First-principles data

GAM run on Zr₃ZnP (Cmcm, #63) (remark: doubtful: it relaxed to a cell whose proportions differ from the given one's by over 8%) finished: mean atomic volume = 20.0 Å^3/atom